Crystal; System; Functional; Remark; Total in-plane IR intensity per cell (both components added) [km/mol]
α-cristobalite SiO₂(101) with a single-silanol density of 4.9 nm⁻²; "band of the O-H stretch of weakly hydrogen-bonded OH bonded to Si (the lower in wavenumber of 2 such; one mode per cell) at the reacting site before the step O-HfBr3* + NH3 → O-HfBr2(NH2)* + HBr (earlier: HfBr4 binds at O-H and loses Br as HBr), 1.6 nm² supercell"; DFT-PBEsol; "not checked against measurements; rough, from few k-points"; 810